Simulation summary

Zn at the grain boundary of a Σ3 (112)[1-10] symmetric tilt bicrystal of fcc Rh, 1.41 solutes per nm² of boundary
functional: r²SCAN
remark: this method missed its lab check
segregation energy at the most favorable segregation site, referenced to the lowest-energy bulk Rh site (negative means segregation is favorable): -0.11 eV

TaN (tantalum nitride) (P-62m), Au impurity, rich limits from the elemental reference phases or the onset of spontaneous vacancy formation, neglecting secondary compound phases
functional: PBEsol on r2SCAN geometries
remark: the same calculation in r2SCAN missed its lab check; may not be converged with the cell's size; this route is in doubt
Q (V_Ta mechanism, equilibrium, Ta-rich, from the most stable site): 6.78 eV
equilibrium activation energy for diffusion by the Ta vacancy mechanism, relative to its most stable site (N-rich limit): 4.09 eV

symmetric Σ7 (321)[-111] tilt grain boundary in RuAl (CsCl structure) decorated with P on Al sites, 3.0 solutes per nm² of boundary
functional: LAK + Landauer transport
remark: the same calculation in r2SCAN missed its lab check on pure metals' clean boundaries; may not be converged
impurity-induced excess boundary resistance (resistance × area): -0.12 fΩ m²
resistance-area product: 1.06 fΩ m²
mean electron reflectance: 59.2 %
ballistic Landauer conductance per unit area: 0.5570 ×10¹⁵ S/m²

the gas-phase ligand exchange SiBr4 + Al(C2H5)3 → SiBr3CH2CH3 + Al(C2H5)2Br
functional: ωB97M-V//ωB97X-D3(BJ)
remark: not checked against measurements
ΔH‡(298 K) relative to separated reactants on the singlet surface: 71.7 kJ/mol

the intermediate in the aqueous cleavage of the Si-C bond of Si(OSiH3)(OH)2-CH3 (a cluster model of a low-k organosilicate) by OH⁻ with N(CH3)4⁺, 3 further explicit waters, etchant at 1 mol/L, its parts already together, associative path; at this point: adduct
functional: B3LYP-D4/C-PCM
distance between the central Si and the leaving C: 1.886 Å

hydroxylated (101) face of α-cristobalite SiO2 with 4.9 OH nm⁻² present as single silanols, band of the bend of OH bonded to Si (the higher in wavenumber of 2 such; one mode per cell) at the reacting site after the step O-H* + Hf(MeCp)2Me(OMe) → O-Hf(MeCp)Me(OMe)* + MeCpH, simulation cell of 1.6 nm²
functional: GGA-PBEsol
remark: such values missed their lab check in r2SCAN+rVV10; the product may have lower forms
harmonic wavenumber: 1093 cm⁻¹

zero-bias MIM junction of FE ZrO2(001) (Pca2_1) with W(110) on both sides, 8 cation planes thick, bcc W strained to fit the film, abrupt single-domain model, polarization counted from cubic fluorite, with 1 O removed for each outermost cation at its top interface, polarized away from the top interface
functional: r2SCAN+rVV10
remark: not checked against measurements
out-of-plane polarisation at the film centre normalised to the bulk value: 111 %

bare TiN(111), ending in Ti, Ru atom (bonded to 3 Ti of the surface) of reacted RuO4 (split into Ru (on Ti) and 4 × O (on Ti)), coverage 1.08 per nm²
functional: r2SCAN+rVV10
remark: other products may be lower
closest Ru–Ti contact distance to the surface: 2.31 Å
largest Ru(adsorbate)–Ti(surface) bond distance: 2.43 Å
perpendicular height above the outermost heavy atom of the adsorbate-free substrate: 1.8 Å